{"compound": "CaHgF4", "space_group": "P4/mmm", "system": "superlattice with 1/1 periodicity", "method": "GLLB-SC", "mean electron mass [electron masses]": 0.67}